Computed values

LDA predicts that Na$_{2}$AgAsS$_{4}$ (Pmn2$_{1}$, #31) has a CBM effective mass of 0.29 mₑ.